{"compound": "elementary step CH₃NH₂* → CH₃* + NH₂* on NiAl(110) with mixed Al/Ni termination", "method": "rev-vdW-DF2", "remark": "not checked against measurements", "reaction energy for separately adsorbed reactants and products [eV]": 0.37}
{"compound": "bare Mo(110) versus amorphous SiO2 with 4.1 OH per nm²", "system": "initial uptake of TaCl5 after the inhibitor (dimethylamino)trimethylsilane (100 Pa; a layer with a one-molecule gap in each cell wherever it stays), precursor at 10 Pa", "method": "transition-state theory on rev-vdW-DF2//r2SCAN+rVV10 (no better than guessing on published processes)", "remark": "this method missed its lab check on sticking probabilities; first steps on ideal surfaces, not a film's selectivity; one patch of a glass that a learned potential made; the slab has a lower form; this approach missed its lab check on selectivity; uptake on Mo(110) may be too high", "decadic logarithm of the uptake rate ratio r(Mo(110))/r(SiO₂) at 250 °C": 6.1}
{"compound": "hydroxylated α-Al₂O₃(0001) surface (15.3 bridging OH nm⁻²)", "system": "reaction O-H* + O-SiH2I* → (O)2SiH2* + HI (later ligand exchange; following O-H* + SiH2I2 → O-SiH2I* + HI; the grafted Si is bonded to one O of the surface), A = 1.37 nm² per surface cell", "method": "ωB97M-V//r2SCAN+rVV10", "remark": "not checked against measurements; other bonds change too", "energy of reaction to the separated products [eV]": 0.90}
{"compound": "interstitial F in amorphous InGaZnO4 of low density (5.24 g/cm³)", "system": "at a site where it rests at charge -1 as a fluoride ion, with F bonded to In at 2.20 Å, In at 2.30 Å, In at 2.60 Å, Fermi level at the conduction band minimum, against ½F2", "method": "DD-PBE0", "remark": "a learned potential made the glass; not checked against measurements; one site in one model", "defect formation energy, q = -1 [eV]": -3.81}
{"compound": "HfO2", "space_group": "P21/c", "system": "baddeleyite structure, axes a < b < c, β = 100°, in compression along [010], other stresses relaxed", "method": "r²SCAN", "remark": "past the first instability in r2SCAN", "transverse strain perpendicular to the loading direction and to [100] at 10% compressive strain [%]": 4.5}
{"compound": "Cl-substituted 4H-SiC(0001):OH (initially one OH per top-layer Si, 3.1 OH nm⁻² replaced)", "system": "reaction OH(surface) + HCl(g) → Cl(surface) + H2O(g), surface area of 0.98 nm² per cell", "method": "rev-vdW-DF2//r2SCAN+rVV10", "remark": "r2SCAN+rVV10 missed its lab check on metals; on the hexagonally stacked one of this polytype's two terraces; the starting surface has a lower form", "average reaction energy from zero to this coverage [eV]": 0.40, "mean differential reaction energy over the coverage step from 1.0 per nm² to this coverage [eV]": 0.41}
{"compound": "amorphous phase of In-Ga-Zn-O with 2:1:1 cation stoichiometry", "system": "O atom (bonded to 2 In and 2 Zn; 2.68 Å from the defect) at an O vacancy holding one H (charge +1; as H on metal; the missing O was bonded to 1 In, 1 Ga and 2 Zn; nearest metals In at 1.9 Å, Zn at 2.0 Å, Zn at 2.1 Å, Ga at 2.2 Å and Ga at 3.6 Å)", "method": "LAK on r2SCAN geometries", "remark": "such values missed their lab check; a learned potential made the glass", "¹⁷O quadrupolar coupling constant C_Q [MHz]": -2.20}
{"compound": "bare anatase TiO2(101)", "system": "ordered monolayer of the phosphonic acid C11H25O4P (R-PO(OH)2 → RPO3H* + H*, R = 11-hydroxyundecyl, H* on a surface anion), 3.45 molecules per nm², 2 per cell", "method": "rev-vdW-DF2", "number of gauche defects in the tails [per cell]": 0, "mean number of adsorbate–substrate bonds [per molecule]": 1.5, "avg. bond length, adsorbate O to substrate Ti [Å]": 2.00}
{"compound": "gas-phase formation of SiHCl₂SiCl₃ and SiCl₄ from SiHCl₃ and Si₂Cl₆ by silylation", "method": "ωB97M-V//ωB97X-D3(BJ)", "remark": "not checked against measurements", "singlet TS enthalpy relative to isolated reactants (T = 298 K) [kJ mol⁻¹]": 284.3}
{"compound": "gaseous AsO(OH)2", "system": "name: dihydroxooxoarsenic", "method": "ωB97M-V//ωB97X-D3(BJ)", "remark": "not checked against measurements", "adiabatic ionization potential [eV]": 9.08, "EA_v [eV]": 2.64, "EA_adiab [eV]": 3.36, "anion VDE [eV]": 3.66}
{"compound": "Al-doped, O-deficient Pca2_1 Hf₀.₅Zr₀.₅O₂ with Al on 6.25% of cation sites and O vacancies on 1.56% (charge-compensating) plus 3.12% (uncompensated) of the O sites", "system": "stress-free, one Hf₁₅Zr₁₅Al₂O₆₁ SQS, monodomain, 1 = long axis, 3 = polarization direction with fluorite as the nonpolar reference", "method": "GGA-PBEsol", "remark": "not checked against measurements", "piezoelectric coefficient e33 [C/m²]": -1.32, "piezoelectric coefficient e31 [C/m²]": -1.40, "piezoelectric coefficient e32 [C/m²]": -1.13, "piezoelectric coefficient e15 [C/m²]": -0.22, "piezoelectric coefficient e24 [C/m²]": 0.91}
{"compound": "*Mo(NH₂)F₅ + *H → *Mo(NH₂)F₄ + *HF over Mo/N-terminated β-phase Mo₂N(001)", "method": "rev-vdW-DF2", "remark": "this method missed its lab check", "E_act vs. separately adsorbed reactants [eV]": 1.06}
{"compound": "bare C54-TiSi2(001)", "system": "C atom (bonded to 2 C and N) of intact adsorbed aniline, coverage 0.64 per nm²", "method": "r2SCAN ΔSCF on r2SCAN+rVV10 geometries", "remark": "its lab check passed, but had no case like this; the thin slab distorts; the surface is metastable, as it has a lower form; a bond of the surface opens", "C 1s binding energy (referenced to the Fermi level, calibrated to one measured line) [eV]": 285.99}
{"compound": "*CH₃C(C)CH₂ + *O → *CH₃C(C)CH + *OH on Mo(110)", "method": "optB88-vdW//rev-vdW-DF2", "remark": "the same calculation in rev-vdW-DF2 missed its lab check", "E_act vs. separately adsorbed reactants [eV]": 1.30}
{"compound": "(0001) face of ruthenium with 25% of its hcp hollows filled by oxygen in a 2×2 superstructure", "system": "surface Ru atom (bonded to H and 9 Ru; 1.2 Å below the adsorbate-free surface's top heavy atom) beside reacted HI (split into I (on Ru) and H (on Ru)), θ = 0.99 nm⁻²", "method": "r2SCAN+rVV10", "remark": "other products may be lower", "bonded Ru–H distance [Å]": 1.86, "length of the shortest ruthenium–ruthenium bond [Å]": 2.56, "longest Ru-Ru bond distance [Å]": 2.73}
{"compound": "aqueous [Ga(NCS)(H2O)5]²⁺", "system": "octahedral, singlet, ligand bound by 1 N; ligand, in any protonation state: thiocyanate", "method": "ωB97M-V/SMD//B3LYP-D4 with no outer waters", "HOMO energy [eV]": -9.219, "LUMO energy (may be a diffuse state) [eV]": 0.186, "solvation free energy (continuum model) [kJ mol⁻¹]": -1033.1, "electric dipole moment μ (centre-of-mass origin) [D]": 22.52}
{"compound": "selenium–silver neutral-atom pair in isolation", "system": "lowest electronic state found, relative to the separated-atom limit", "method": "scalar-relativistic Hartree-Fock", "remark": "not checked against measurements", "interaction potential at an internuclear distance of 0.3 Å [eV]": 9760.7, "interaction potential at an internuclear distance of 0.35 Å [eV]": 6557.6, "interaction potential at an internuclear distance of 0.4 Å [eV]": 4634.6, "interaction potential at an internuclear distance of 0.45 Å [eV]": 3294.7, "interaction potential at an internuclear distance of 0.5 Å [eV]": 2345.6, "interaction potential at an internuclear distance of 0.6 Å [eV]": 1286.2}
{"compound": "freestanding (101)-oriented tetragonal ZrO₂ (P42/nmc) thin film with a thickness of 6 cation layers", "system": "planes indexed in a 3.6 Å × 3.6 Å × 5.2 Å cell, no surface passivation, 1 substitutional Sr (Zr site, 2nd cation layer) and 1 vacant O site per 45 Å² cell", "method": "r2SCAN+rVV10", "remark": "not checked against measurements; the k-mesh can miss a band edge", "vacuum level on the side nearer the dopants minus the valence band edge energy [eV]": 6.29, "VBM depth below the far-side vacuum level [eV]": 7.14, "EA (surface nearest the dopants) [eV]": 2.03, "χ (surface far from the dopants) [eV]": 2.88, "calculated electronic band gap (counting any surface states) [eV]": 4.3}
{"compound": "loss of one H atom from adsorbed N(CH₃)₂ to the N/Ti-terminated TiN(100) surface, leaving CH₃NCH₂* and H*", "method": "optB88-vdW//rev-vdW-DF2", "remark": "the same calculation in rev-vdW-DF2 missed its lab check; the saddle has no imaginary mode on a rigid slab; the top lies below the separated reactants or products", "E_a from the adsorbed reactant [eV]": 0.96}
{"compound": "monoclinic zirconium(IV) oxide", "space_group": "No. 14", "system": "Hᵢ–Hᵢ pair, charge -1, spin 1/2, about C1 symmetry, nucleus: Zr with 7 O at 2.05 to 2.28 Å, 5.72 Å from the atom with the most spin", "method": "HSE", "remark": "hardly checked against measurements for such a metal; this charge is never the stable one; the orbital term is left out, and may be large; the isotropic part lacks core polarization", "axial hyperfine parameter b of ⁹¹Zr (defined by A∥ = a + 2b) [MHz]": 0.31}
{"compound": "an O vacancy in amorphous In-Ga-Zn oxide (In:Ga:Zn = 2:1:3)", "method": "HSE06 (relaxed in HSE06)", "remark": "a learned potential made the glass; not checked against measurements; the RPA puts such levels lower in energy; some of its traps are shallow in r2SCAN, and may ionise in a larger cell", "standard deviation over samples of the +2/0 transition level, between each charge's most stable site [eV]": 0.17}
{"compound": "scandium–niobium neutral-atom pair in isolation", "system": "lowest electronic state found, relative to the separated-atom limit", "method": "scalar-relativistic ωB97M-V", "remark": "not checked against measurements", "interaction potential at an internuclear distance of 0.6 Å [eV]": 861.4, "interaction potential at an internuclear distance of 0.7 Å [eV]": 517.5, "interaction potential at an internuclear distance of 0.8 Å [eV]": 309.3, "interaction potential at an internuclear distance of 0.9 Å [eV]": 186.8, "interaction potential at an internuclear distance of 1 Å [eV]": 117.5, "interaction potential at an internuclear distance of 1.1 Å [eV]": 73.92}
{"compound": "nickel monosilicide", "space_group": "No. 62", "system": "interstitial hydrogen (Hᵢ) diffusion, highest-lying saddle-point configuration for hydrogen migration in the [010] direction, with 2 Ni and 1 Si beside the migrating atom", "method": "r²SCAN", "lower H vibrational frequency ħω normal to the jump path in a rigid host lattice [meV]": 84, "higher vibrational energy ħω of H perpendicular to the migration path (host atoms fixed) [meV]": 257}
{"compound": "Hf₃Au₂Al", "space_group": "No. 227", "system": "relaxed using the r2SCAN functional", "method": "HSE06 + Boltzmann transport with a constant relaxation time", "remark": "the same calculation in r2SCAN missed its lab check on Hall coefficients for a constant mean free path", "low-field ordinary Hall constant at 295 K (positive if hole-like) [×10⁻¹⁰ m³/C]": 1.52}